Calculated properties

Calculations on the reaction Si-H + H2 → Si-H + H2 of one molecule with one Si-H bond in amorphous Si52N56H16 (a model of Si-rich SiN:H at 13 at.% H concentration) (at one 1.49 Å bond picked as typical, with the attacked Si bonded to 1 H, 1 N and 2 Si, and the leaving H to 1 Si, in the product) with r2SCAN+rVV10 (remark: the glass is a bond-switching model) yield a Si···H separation of the attacked centre and the guest molecule's attacking atom of 1.49 angstrom.